At the GFN1-xTB (tight binding) level, 2H-SiGe shows an energy per atom referenced to the I-4m2 structure of -411.0 meV per atom. At the PW91 level, PbSn (R-3m) (remark: doubtful: it includes the strain energy of another functional's geometry) shows an energy per atom referenced to the I-4m2 structure of -55.64 meV per atom.